Calculations on AuMgCuO4 (Imma, #74) with r2SCAN yield a NN Cu–O separation of 1.83 Å, a NN Mg–O separation of 1.94 Å and a NN Au–O separation of 1.98 Å.